Simulation summary

TiVCN (P4/mmm) by r2SCAN meta-GGA → net magnetic moment μ 0.00 μB/atom